Cu2MgSiS2TeSe in Cm | DFT-LDA (remark: doubtful: it includes the strain energy of another functional's geometry) | ΔE_mix vs. Fmm2 MgCu2SiS2Se2 and Fmm2 MgCu2SiS2Te2: 3.939 meV atom⁻¹